Relaxed structures from a DFT study of interstitial O near the interface of Hf0.5Zr0.5O2/SiO2 on Si(001)

They can include metastable forms and reference structures, such as a clean host or a free molecule. Learned potentials proposed many of the starting structures, and made any amorphous part.

A periodic cell (H4Hf17O131Si122Zr16), relaxed in r2SCAN:
290
Lattice="10.8885 0 0 0 10.8885 0 1.0861 -0.355 38.0228" pbc="T T T"
O 2.868 2.735 0.135
O 8.336 8.117 0.195
Si 4.042 3.867 0.282
Si 9.475 9.278 0.257
Si 1.607 1.738 0.414
Si 2.023 7.056 0.373
Si 4.126 9.39 0.4
Si 7.223 6.973 0.502
Si 7.529 1.81 0.558
Si 9.206 3.59 0.589
Si 0.265 8.164 1.532
Si 2.853 0.059 1.598
Si 5.696 2.798 1.64
Si 8.507 0.035 1.706
Si 3.051 5.476 1.718
Si 5.656 8.208 1.734
Si 0.124 2.78 1.846
Si 8.341 5.393 1.794
Si 4.298 1.39 2.961
Si 9.815 6.809 2.989
Si 1.558 9.544 2.988
Si 7.059 9.587 3.036
Si 6.954 4.115 3.149
Si 1.585 4.171 3.064
Si 4.37 6.818 3.121
Si 9.81 1.309 3.184
Si 5.659 0.045 4.372
Si 8.379 2.722 4.429
Si 2.96 2.753 4.364
Si 0.246 5.508 4.433
Si 2.942 8.206 4.376
Si 8.434 8.184 4.357
Si 0.289 -0.034 4.481
Si 5.678 5.484 4.524
Si 1.64 1.389 5.777
Si 7.014 1.381 5.77
Si 4.284 4.098 5.789
Si 9.765 4.109 5.763
Si 1.601 6.864 5.773
Si 7.091 6.854 5.794
Si 9.767 9.516 5.783
Si 4.317 9.561 5.751
Si 2.987 0.039 7.149
Si 8.397 0.019 7.1
Si 0.25 2.75 7.119
Si 5.675 2.751 7.126
Si 2.947 5.492 7.122
Si 5.697 8.213 7.125
Si 8.43 5.47 7.152
Si 0.241 8.181 7.152
Si 4.355 1.401 8.51
Si 9.755 1.383 8.463
Si 1.599 4.137 8.479
Si 7.039 4.104 8.487
Si 4.332 6.831 8.48
Si 9.782 6.829 8.525
Si 1.608 9.549 8.489
Si 7.063 9.572 8.49
Si 11.098 0.005 9.817
Si 8.39 2.73 9.841
Si 3 2.81 9.819
Si 5.691 5.473 9.849
Si 2.992 8.203 9.848
Si 5.731 0.048 9.859
Si 11.141 5.469 9.874
Si 8.408 8.207 9.861
Si 1.617 1.401 11.055
Si 9.731 4.109 11.184
Si 1.628 6.845 11.212
Si 7.028 6.854 11.206
Si 4.393 9.559 11.195
Si 7.069 1.381 11.274
Si 4.359 4.133 11.257
Si 9.749 9.562 11.253
Si 3.007 0.108 12.402
Si 11.129 2.685 12.41
Si 8.386 5.505 12.547
Si 5.717 2.755 12.639
Si 3.017 5.546 12.599
Si 5.725 8.212 12.632
Si 11.156 8.207 12.57
Si 8.373 -0.016 12.684
Si 1.594 4.064 13.706
Si 1.709 9.633 13.758
Si 4.328 1.334 13.923
Si 9.853 1.347 13.886
Si 9.779 6.85 13.918
Si 7.047 4.173 13.984
Si 4.292 6.957 14.053
Si 7.052 9.509 14.159
Si 11.002 5.225 15.046
Si 2.676 2.531 15.068
Si 8.795 3.03 15.073
Si 0.595 0.207 15.18
Si 3.323 8.816 15.243
Si 5.146 10.433 15.244
Si 5.886 5.795 15.31
Si 8.289 7.863 15.462
O 1.608 1.414 15.609
O 9.899 4.124 15.633
O 7.106 6.782 15.763
H 0.902 5.846 16.134
O 8.213 2.242 16.378
O 3.122 3.312 16.421
H 5.421 -0.01 16.64
O 11.24 10.286 16.591
O 5.137 5.443 16.716
O 2.546 8.724 16.718
O 8.965 8.1 16.948
Si 1.321 9.402 17.573
O 6.525 3.604 17.841
Si 7.894 2.765 17.86
O 10.089 5.902 17.945
Si 2.639 3.371 17.965
O 1.104 3.954 18.051
Si 5.344 4.678 18.117
Si 9.843 7.492 18.183
O 11.274 8.247 18.218
O 9.24 3.461 18.457
O 7.423 1.342 18.561
O 2.732 1.904 18.616
O 3.864 4.226 18.635
Si 10.535 4.479 18.602
O 1.961 10.292 18.765
O 5.98 5.584 19.294
Si 2.112 0.791 19.602
O 9.068 7.674 19.623
O 6.944 1.794 19.912
O 0.633 1.359 19.979
O 6.658 10.001 20.088
O 9.174 0.361 20.232
O 10.738 4.725 20.178
Si 7.577 0.39 20.531
Si 6.349 5.288 20.838
O 2.966 0.614 20.958
Si 10.37 1.073 21.047
O 7.821 4.736 21.211
Si 9.276 7.99 21.205
O 5.285 4.219 21.473
O 6.263 6.768 21.508
O 10.419 9.02 21.473
Hf 5.992 8.886 21.552
O 3.255 5.807 21.707
Zr 9.767 4.506 21.827
O 9.95 2.437 21.899
O 4.091 8.324 21.939
O 7.928 8.514 22.045
O 7.503 0.499 22.13
O 9.483 6.638 22.14
O 1.517 7.709 22.212
O 2.902 3.163 22.251
Si 3.901 4.421 22.256
O 10.919 0.304 22.369
Si 2.996 7.232 22.416
O 5.156 10.474 22.732
Hf 3.241 1.068 22.873
Zr 11.52 9.266 23.143
O 11.316 4.773 23.181
Zr 7.626 6.655 23.296
O 2.495 10.02 23.404
O 4.95 2.055 23.745
Hf 6.534 0.827 23.817
O 1.574 1.81 23.75
O 6.449 5.096 23.834
O 3.823 4.686 23.902
Hf 10.396 1.578 23.965
O 8.859 4.885 23.957
O 5.866 7.708 23.988
O 8.361 2.056 24.119
O 3.313 7.254 24.102
Hf 1.874 3.802 24.224
Zr 4.344 9.252 24.232
O 11.438 7.846 24.721
O 10.565 -0.218 24.801
Zr 10.424 6.024 24.779
O 8.688 7.445 24.833
Zr 7.5 3.676 25.043
Hf 5.033 6.012 25
O 6.22 10.104 25.026
O 3.731 0.372 25.195
O 10.988 3.082 25.308
O 1.382 5.48 25.515
O 6.578 1.649 25.773
O 5.589 4.093 25.916
Zr 4.572 2.274 26.046
O 2.695 3.018 25.97
Hf 2.105 7.325 26.055
O 3.669 8.755 26.137
O 6.667 6.294 26.362
O 3.75 6.051 26.562
O 8.595 9.722 26.628
O 9.772 5.999 26.665
Hf 8.276 7.565 26.844
Hf 10.484 10.458 26.842
O 1.429 0.79 26.941
O 1.207 9.118 26.946
Zr 6.771 10.592 26.931
O 7.98 3.749 26.972
Zr 2.983 10.464 27.005
O 9.911 1.487 27.137
Hf 0.892 2.725 27.203
O 4.738 0.713 27.511
O 6.493 8.719 27.688
Zr 6.445 4.872 27.893
O 1.829 6.866 28.108
O 4.944 3.336 28.199
O 9.897 7.894 28.16
O 10.378 3.925 28.284
O 7.333 1.046 28.357
O 2.249 3.728 28.401
Hf 8.849 2.517 28.477
Zr 3.247 5.489 28.535
O 7.967 6.13 28.593
Hf 9.901 5.853 28.849
O 5.158 6.28 28.936
O 10.557 10.334 28.948
O 2.722 9.672 28.982
Zr 11.643 8.515 29.076
Zr 5.626 1.765 29.326
O 0.888 1.851 29.446
O 7.228 3.444 29.484
Hf 5.746 8.215 29.5
O 5.411 10.385 29.789
O 3.715 1.447 29.992
O 11.046 6.906 30.224
Hf 2.336 2.913 30.3
O 9.238 1.908 30.377
O 2.94 5.032 30.455
O 7.343 8.103 30.506
Hf 3.588 10.304 30.614
Zr 10.848 0.486 30.684
O 9.492 4.685 30.814
O 4.361 8.389 30.976
O 11.734 9.35 30.998
O 5.781 2.532 31.342
Zr 7.87 3.252 31.499
O 1.942 0.841 31.704
O 1.003 3.684 31.697
Si 10.531 4.496 32.027
Si 7.675 8.384 32.061
O 3.425 3.315 32.211
O 7.053 4.967 32.176
Hf 11.13 7.842 32.244
O 9.14 7.84 32.336
O 9.838 0.119 32.402
O 2.359 7.189 32.353
O 7.432 9.946 32.375
Si 4.789 2.582 32.633
Zr 2.468 5.154 32.56
O 7.732 1.695 32.718
O 11.182 5.792 32.728
O 3.201 9.815 32.778
O 6.463 7.605 32.911
Si 8.353 0.242 33.019
O 4.263 1.086 33.016
Si 2.743 0.456 33.088
O 9.729 3.575 33.138
O 4.705 5.931 33.069
Hf 4.03 7.926 33.054
Si 6.35 5.943 33.221
O 5.418 3.319 33.945
O 11.192 8.706 34.027
O 1.924 0.754 34.414
O 2.401 5.201 34.524
O 8.19 0.053 34.638
O 7.171 5.823 34.624
Si 9.962 3.424 34.798
O 3.378 7.62 34.911
O 11.488 2.863 35.137
O 8.766 2.497 35.325
O 9.246 7.46 35.338
O 3.463 2.551 35.419
O 9.627 4.899 35.358
Si 1.941 1.946 35.526
Si 5.09 2.811 35.475
Si 2.416 6.457 35.545
Si 10.741 8.137 35.458
O 6.171 1.582 35.639
Si 8.482 6.049 35.57
Si 7.78 1.242 35.654
O 11.798 6.976 35.849
O 5.427 3.837 36.698
O 10.801 9.241 36.68
O 1.86 1.273 36.999
O 2.869 5.894 37.001
O 8.157 0.789 37.148
O 7.88 5.985 37.077
H 5.861 9.601 37.209
H 10.779 3.662 37.285
O 4.132 7.895 37.947

A periodic cell (H4Hf17O131Si122Zr16), relaxed in r2SCAN:
290
Lattice="10.8885 0 0 0 10.8885 0 1.0861 -0.355 38.0228" pbc="T T T"
O 2.864 2.735 0.135
O 8.332 8.116 0.195
Si 4.04 3.864 0.282
Si 9.47 9.277 0.262
Si 1.602 1.738 0.413
Si 2.018 7.059 0.379
Si 4.12 9.395 0.416
Si 7.215 6.975 0.5
Si 7.522 1.806 0.567
Si 9.196 3.586 0.6
Si 0.256 8.16 1.541
Si 2.842 0.06 1.61
Si 5.687 2.792 1.65
Si 8.497 0.029 1.714
Si 3.043 5.472 1.72
Si 5.649 8.203 1.744
Si 8.327 5.391 1.798
Si 0.116 2.773 1.851
Si 4.288 1.387 2.974
Si 9.803 6.803 2.997
Si 1.548 9.54 2.998
Si 7.051 9.581 3.048
Si 1.577 4.165 3.07
Si 4.36 6.811 3.129
Si 9.801 1.303 3.193
Si 6.944 4.11 3.159
Si 5.647 0.036 4.384
Si 2.947 2.747 4.376
Si 8.367 2.713 4.442
Si 0.234 5.499 4.441
Si 2.931 8.197 4.387
Si 8.423 8.175 4.37
Si 0.276 -0.042 4.494
Si 5.665 5.476 4.535
Si 1.627 1.381 5.79
Si 7.001 1.37 5.785
Si 4.271 4.089 5.803
Si 9.753 4.099 5.777
Si 7.079 6.845 5.806
Si 1.589 6.853 5.786
Si 9.755 9.506 5.798
Si 4.305 9.551 5.766
Si 8.383 0.005 7.119
Si 0.236 2.737 7.136
Si 5.657 2.739 7.142
Si 2.933 5.48 7.139
Si 5.684 8.2 7.141
Si 2.973 0.027 7.163
Si 8.415 5.459 7.167
Si 0.227 8.168 7.167
Si 4.337 1.387 8.529
Si 9.74 1.369 8.482
Si 1.585 4.122 8.498
Si 7.021 4.091 8.502
Si 4.319 6.817 8.498
Si 9.767 6.815 8.543
Si 1.593 9.537 8.504
Si 7.051 9.553 8.512
Si 11.081 -0.013 9.837
Si 2.98 2.792 9.846
Si 5.717 0.033 9.876
Si 8.371 2.716 9.858
Si 5.674 5.455 9.87
Si 11.123 5.451 9.892
Si 2.976 8.189 9.862
Si 8.392 8.184 9.889
Si 1.587 1.386 11.084
Si 9.708 4.092 11.204
Si 1.612 6.83 11.225
Si 7.016 6.822 11.238
Si 4.378 9.544 11.208
Si 7.053 1.367 11.295
Si 4.345 4.113 11.283
Si 9.732 9.545 11.278
Si 2.992 0.092 12.416
Si 11.085 2.663 12.442
Si 2.993 5.526 12.614
Si 8.37 5.468 12.593
Si 5.707 8.193 12.645
Si 11.14 8.182 12.59
Si 8.355 -0.029 12.708
Si 5.706 2.736 12.671
Si 1.556 4.049 13.714
Si 1.698 9.611 13.767
Si 4.307 1.319 13.944
Si 9.815 1.329 13.942
Si 9.768 6.825 13.949
Si 7.048 4.12 14.048
Si 4.282 6.927 14.061
Si 7.032 9.493 14.172
Si 2.649 2.528 15.071
Si 10.974 5.19 15.088
Si 0.587 0.188 15.185
Si 8.768 2.971 15.213
Si 3.308 8.78 15.245
Si 5.889 5.777 15.315
Si 5.122 10.41 15.258
Si 8.28 7.861 15.479
O 1.592 1.402 15.613
O 9.88 4.093 15.697
O 7.099 6.776 15.767
H 0.88 5.814 16.17
O 3.072 3.358 16.398
O 8.244 2.19 16.552
O 11.235 10.262 16.594
H 5.398 -0.041 16.658
O 5.157 5.434 16.728
O 2.521 8.663 16.713
O 8.936 8.107 16.976
Si 1.316 9.372 17.567
O 6.56 3.601 17.892
Si 7.924 2.743 18.04
Si 2.637 3.37 17.962
O 10.067 5.928 18.009
O 1.119 3.985 18.1
Si 5.372 4.67 18.125
Si 9.814 7.518 18.22
O 11.252 8.256 18.25
O 2.72 1.849 18.489
O 9.29 3.485 18.543
O 3.893 4.197 18.602
Si 10.562 4.517 18.664
O 1.988 10.253 18.744
O 7.492 1.551 19.017
O 5.964 5.602 19.312
Si 2.128 0.779 19.533
O 9.035 7.763 19.656
O 0.634 1.327 19.913
O 6.715 10.121 20.017
O 10.78 4.797 20.237
Si 7.585 0.593 20.301
O 9.186 0.323 20.493
O 2.979 3.515 20.738
Si 6.394 5.242 20.836
O 2.989 0.586 20.888
Si 10.47 1.081 21.088
O 7.861 4.622 21.108
Si 9.198 8.045 21.252
Hf 6.001 8.846 21.322
O 5.331 4.224 21.513
O 6.375 6.729 21.516
O 3.266 5.875 21.631
O 10.346 9.045 21.611
O 7.11 1.247 21.692
Zr 9.761 4.523 21.841
O 10.091 2.454 21.943
Si 3.785 4.378 21.956
O 4.149 8.296 21.981
O 2.64 3.031 22.138
O 9.362 6.656 22.128
O 7.852 8.625 22.072
O 1.526 7.727 22.194
O 11.175 0.352 22.367
Si 3.002 7.237 22.414
O 5.398 10.302 22.612
Hf 3.131 0.947 22.835
O 11.318 4.846 23.217
Zr 11.546 9.249 23.175
Zr 7.579 6.652 23.372
O 2.571 9.936 23.364
Hf 6.574 0.871 23.562
O 4.852 1.923 23.58
O 3.757 4.549 23.708
O 6.468 5.008 23.826
O 1.682 1.875 23.867
Hf 10.476 1.599 23.987
O 8.441 1.984 24.049
O 8.862 4.9 23.973
O 3.316 7.181 24.089
O 5.855 7.584 24.111
Zr 4.467 9.177 24.186
Hf 1.841 3.901 24.313
O 11.473 7.847 24.744
O 10.619 -0.22 24.782
Zr 10.407 6.056 24.809
O 8.718 7.487 24.843
Hf 4.974 5.856 24.938
O 6.275 10.142 24.912
O 3.728 0.306 25.121
Zr 7.515 3.623 25.051
O 10.975 3.097 25.34
O 6.563 1.68 25.559
O 1.362 5.493 25.58
Zr 4.514 2.197 25.761
O 5.553 4.013 25.905
O 2.709 3.067 26.022
Hf 2.159 7.335 26.079
O 3.714 8.761 26.102
O 6.696 6.254 26.329
O 3.772 6.017 26.536
O 8.623 9.755 26.59
O 9.745 5.993 26.678
Zr 6.821 -0.247 26.803
Hf 8.273 7.585 26.844
Hf 10.523 10.453 26.839
O 1.46 0.794 26.911
O 1.26 9.129 26.936
O 7.963 3.741 26.966
Zr 3.018 10.47 26.983
O 9.927 1.472 27.135
Hf 0.911 2.725 27.25
O 4.706 0.886 27.403
O 6.508 8.794 27.617
Zr 6.471 4.946 27.913
O 1.92 6.902 28.118
O 9.94 7.914 28.118
O 7.272 1.138 28.237
O 10.362 3.931 28.279
O 2.202 3.785 28.43
Hf 8.853 2.514 28.462
O 4.885 3.659 28.456
Zr 3.348 5.475 28.561
O 7.982 6.186 28.611
Hf 9.915 5.864 28.845
O 5.194 6.414 28.91
O 10.594 10.337 28.929
O 2.752 9.716 28.97
Zr 11.69 8.513 29.063
Zr 5.593 1.897 29.255
O 0.899 1.865 29.425
O 7.267 3.471 29.474
Hf 5.766 8.333 29.462
O 5.404 10.465 29.709
O 3.719 1.504 29.96
O 11.062 6.918 30.205
Hf 2.337 2.955 30.299
O 9.236 1.885 30.353
O 2.938 5.083 30.467
O 7.37 8.198 30.462
Hf 3.611 10.365 30.599
Zr 10.864 0.49 30.668
O 9.513 4.691 30.815
O 4.411 8.473 30.976
O 11.755 9.362 30.983
O 5.808 2.531 31.323
Zr 7.887 3.257 31.489
O 1.953 0.868 31.682
O 1.017 3.698 31.713
Si 10.547 4.517 32.036
Si 7.693 8.416 32.029
O 3.456 3.347 32.187
O 7.059 4.968 32.163
Hf 11.144 7.866 32.237
O 2.379 7.218 32.338
O 9.154 7.858 32.298
O 9.86 0.126 32.39
O 7.446 9.968 32.386
Si 4.81 2.597 32.61
Zr 2.493 5.181 32.561
O 7.763 1.715 32.724
O 11.199 5.819 32.722
O 3.193 9.839 32.771
O 6.487 7.616 32.863
Si 8.379 0.258 33.019
O 4.267 1.102 32.98
Hf 4.044 7.959 33.038
Si 2.743 0.479 33.074
O 9.742 3.598 33.145
O 4.719 5.959 33.056
Si 6.366 5.963 33.197
O 5.429 3.323 33.933
O 11.19 8.727 34.02
O 1.924 0.785 34.397
O 2.42 5.224 34.523
O 8.226 0.071 34.639
O 7.182 5.849 34.605
Si 9.972 3.445 34.805
O 3.398 7.645 34.9
O 11.499 2.888 35.144
O 8.778 2.516 35.335
O 9.253 7.478 35.333
O 3.475 2.558 35.411
O 9.633 4.92 35.363
Si 1.949 1.964 35.523
Si 5.102 2.815 35.465
Si 2.434 6.484 35.54
Si 10.747 8.155 35.455
O 6.185 1.587 35.623
Si 8.485 6.069 35.564
Si 7.796 1.254 35.653
O 11.814 7.001 35.836
O 5.434 3.832 36.698
O 10.802 9.249 36.686
O 1.865 1.279 36.991
O 2.877 5.912 36.996
O 8.159 0.797 37.149
O 7.873 6.001 37.068
H 5.857 9.61 37.228
H 10.767 3.654 37.293
O 4.125 7.904 37.962

A periodic cell (H4Hf17O131Si122Zr16), relaxed in r2SCAN:
290
Lattice="10.8885 0 0 0 10.8885 0 1.0861 -0.355 38.0228" pbc="T T T"
O 2.85 2.744 0.138
O 8.316 8.126 0.193
Si 4.031 3.868 0.282
Si 9.46 9.281 0.257
Si 1.591 1.743 0.413
Si 2.007 7.062 0.378
Si 4.105 9.402 0.414
Si 7.203 6.981 0.494
Si 7.511 1.81 0.566
Si 9.182 3.591 0.598
Si 0.242 8.162 1.538
Si 2.827 0.065 1.611
Si 5.674 2.796 1.648
Si 8.486 0.033 1.712
Si 3.031 5.476 1.72
Si 5.634 8.208 1.738
Si 0.101 2.778 1.849
Si 8.312 5.397 1.794
Si 4.271 1.393 2.973
Si 9.785 6.81 2.995
Si 1.529 9.546 2.996
Si 7.034 9.587 3.043
Si 1.56 4.172 3.067
Si 4.343 6.819 3.128
Si 9.784 1.31 3.192
Si 6.926 4.118 3.155
Si 5.629 0.042 4.381
Si 8.348 2.721 4.439
Si 2.928 2.754 4.373
Si 0.214 5.505 4.439
Si 2.911 8.205 4.385
Si 8.404 8.182 4.366
Si 0.257 -0.036 4.492
Si 5.646 5.482 4.533
Si 1.606 1.389 5.788
Si 6.978 1.379 5.782
Si 4.249 4.097 5.801
Si 9.731 4.108 5.774
Si 1.566 6.862 5.783
Si 7.058 6.853 5.804
Si 9.733 9.514 5.795
Si 4.284 9.559 5.763
Si 8.359 0.014 7.114
Si 0.212 2.745 7.131
Si 5.633 2.746 7.14
Si 2.908 5.487 7.135
Si 5.661 8.208 7.137
Si 2.95 0.035 7.161
Si 8.392 5.467 7.165
Si 11.091 8.176 7.165
Si 4.31 1.397 8.529
Si 9.714 1.379 8.476
Si 1.558 4.132 8.495
Si 6.995 4.101 8.499
Si 4.292 6.825 8.492
Si 9.741 6.826 8.543
Si 1.567 9.546 8.502
Si 7.024 9.565 8.507
Si 11.052 -0.002 9.832
Si 2.949 2.802 9.844
Si 5.69 0.042 9.875
Si 8.345 2.726 9.853
Si 5.645 5.465 9.866
Si 11.096 5.46 9.891
Si 2.949 8.195 9.857
Si 8.363 8.197 9.884
Si 1.554 1.399 11.082
Si 9.677 4.103 11.202
Si 1.585 6.838 11.224
Si 6.982 6.837 11.23
Si 4.349 9.549 11.203
Si 7.025 1.38 11.29
Si 4.312 4.126 11.279
Si 9.703 9.559 11.274
Si 2.958 0.097 12.406
Si 11.05 2.674 12.444
Si 2.963 5.536 12.619
Si 8.334 5.485 12.583
Si 5.674 8.2 12.646
Si 11.109 8.193 12.582
Si 8.325 -0.015 12.705
Si 5.674 2.75 12.661
Si 1.523 4.059 13.719
Si 1.661 9.623 13.761
Si 4.279 1.322 13.924
Si 9.773 1.349 13.949
Si 9.733 6.839 13.937
Si 7.004 4.147 14.036
Si 4.25 6.939 14.073
Si 6.999 9.506 14.166
Si 2.623 2.521 15.053
Si 10.933 5.206 15.081
Si 0.547 0.201 15.178
Si 8.712 3 15.204
Si 3.273 8.798 15.244
Si 5.858 5.794 15.336
Si 5.091 10.424 15.252
Si 8.251 7.879 15.47
O 1.566 1.403 15.612
O 9.831 4.117 15.69
O 7.075 6.792 15.771
H 0.832 5.845 16.158
O 3.074 3.321 16.391
O 8.134 2.245 16.534
H 5.364 -0.019 16.649
O 11.194 10.278 16.587
O 2.488 8.689 16.713
O 5.149 5.457 16.762
O 8.916 8.139 16.96
Si 1.285 9.404 17.564
Si 2.558 3.414 17.923
Si 7.841 2.764 18.039
O 6.439 3.578 17.968
O 1.026 3.988 17.994
O 10.027 5.961 18.007
Si 5.266 4.674 18.162
Si 9.785 7.552 18.211
O 11.224 8.291 18.257
O 9.208 3.529 18.502
O 2.662 1.959 18.601
O 3.739 4.316 18.579
Si 10.498 4.529 18.625
O 1.969 10.314 18.715
O 7.485 1.539 19
O 5.855 5.575 19.383
Si 2.06 0.813 19.554
O 8.992 7.784 19.641
O 11.439 1.311 19.919
O 6.68 10.132 20.011
O 10.813 4.754 20.192
Si 7.537 0.608 20.304
O 9.125 0.304 20.532
Si 6.555 5.305 20.799
O 2.913 0.646 20.912
O 4.67 3.426 20.938
O 7.982 4.621 20.955
Si 10.409 1.068 21.116
Si 9.236 8.056 21.231
Hf 6.053 8.852 21.344
O 6.516 6.746 21.514
O 10.468 8.978 21.509
O 7.055 1.287 21.679
O 3.374 5.71 21.664
O 5.614 4.254 21.788
Zr 9.846 4.532 21.842
O 4.212 8.206 21.91
O 10.081 2.455 21.968
O 9.381 6.661 22.107
O 7.932 8.681 22.083
Si 3.838 4.235 22.175
O 1.621 7.645 22.165
O 2.618 3.163 22.335
O 11.079 0.304 22.387
Si 3.091 7.13 22.382
O 5.43 10.29 22.607
Hf 3.101 1.052 22.846
Zr 0.731 9.192 23.122
O 11.361 4.874 23.208
O 2.608 9.953 23.297
Zr 7.659 6.714 23.425
Hf 6.57 0.888 23.566
O 4.863 1.958 23.596
O 1.594 1.754 23.932
O 3.868 4.533 23.858
O 6.536 5.066 23.855
Hf 10.442 1.528 24.024
O 8.417 1.977 24.039
O 8.911 4.908 23.97
O 3.392 7.159 24.065
O 5.911 7.633 24.092
Zr 4.463 9.197 24.157
Hf 1.849 3.809 24.261
O 11.538 7.816 24.704
Zr 10.472 6.021 24.836
O 10.61 10.592 24.793
O 8.799 7.504 24.882
O 6.266 10.165 24.918
Hf 5.042 5.907 24.979
O 3.728 0.331 25.108
Zr 7.556 3.633 25.059
O 10.966 3.115 25.322
O 6.577 1.694 25.572
O 1.429 5.472 25.568
Zr 4.548 2.229 25.789
O 5.615 4.039 25.937
O 2.711 3.027 26.007
Hf 2.194 7.314 26.073
O 3.728 8.767 26.069
O 6.741 6.277 26.347
O 3.823 6.042 26.561
O 8.624 9.749 26.619
O 9.798 5.987 26.705
Hf 10.535 10.429 26.843
Zr 6.818 10.635 26.809
O 1.455 0.782 26.915
Hf 8.312 7.591 26.878
O 1.277 9.111 26.928
O 8.009 3.744 26.969
Zr 3.026 10.475 26.956
O 9.931 1.462 27.103
Hf 0.921 2.723 27.227
O 4.721 0.873 27.401
O 6.508 8.788 27.625
Zr 6.501 4.934 27.922
O 1.937 6.884 28.114
O 9.965 7.918 28.136
O 7.285 1.13 28.24
O 10.385 3.913 28.287
O 4.906 3.636 28.441
O 2.224 3.768 28.417
Hf 8.875 2.495 28.458
Zr 3.369 5.459 28.558
O 8.018 6.177 28.623
Hf 9.949 5.85 28.854
O 5.223 6.391 28.927
O 2.779 9.708 28.95
O 10.616 10.33 28.937
Zr 0.837 8.506 29.062
Zr 5.609 1.879 29.262
O 0.907 1.858 29.427
O 7.288 3.462 29.469
Hf 5.771 8.323 29.464
O 5.415 10.466 29.722
O 3.729 1.499 29.957
O 11.094 6.913 30.21
Hf 2.345 2.947 30.293
O 9.249 1.875 30.354
O 2.945 5.075 30.462
O 7.381 8.2 30.455
Hf 3.613 10.359 30.593
Zr 10.881 0.482 30.67
O 9.533 4.685 30.817
O 4.412 8.466 30.973
O 0.908 9.358 30.982
O 5.824 2.526 31.324
Zr 7.906 3.251 31.486
O 1.971 0.865 31.683
O 1.032 3.693 31.718
Si 10.563 4.513 32.04
Si 7.709 8.412 32.021
O 3.471 3.344 32.18
O 7.072 4.961 32.157
Hf 11.163 7.862 32.232
O 2.393 7.212 32.341
O 9.172 7.856 32.285
O 9.874 0.116 32.392
O 7.46 9.962 32.386
Si 4.824 2.595 32.609
Zr 2.508 5.176 32.559
O 7.78 1.71 32.723
O 11.213 5.816 32.726
O 3.211 9.837 32.774
O 6.503 7.61 32.854
Si 8.393 0.252 33.019
O 4.281 1.104 32.99
O 4.731 5.955 33.05
Hf 4.057 7.957 33.037
Si 2.76 0.477 33.075
O 9.753 3.596 33.147
Si 6.378 5.958 33.188
O 5.437 3.327 33.934
O 11.199 8.726 34.016
O 1.933 0.783 34.394
O 2.432 5.22 34.522
O 8.234 0.069 34.64
O 7.191 5.844 34.598
Si 9.978 3.444 34.806
O 3.41 7.64 34.9
O 11.505 2.887 35.144
O 8.784 2.514 35.335
O 9.26 7.475 35.328
O 3.48 2.556 35.412
O 9.638 4.918 35.366
Si 10.753 8.154 35.449
Si 1.953 1.962 35.52
Si 5.106 2.815 35.463
Si 2.442 6.482 35.537
Si 7.8 1.254 35.649
O 6.19 1.588 35.62
Si 8.49 6.068 35.56
O 11.822 7.001 35.831
O 5.433 3.83 36.699
O 10.801 9.246 36.682
O 1.863 1.278 36.988
O 2.877 5.91 36.996
O 8.155 0.797 37.148
O 7.87 6.005 37.061
H 5.839 9.618 37.226
H 10.756 3.657 37.292
O 4.108 7.912 37.962
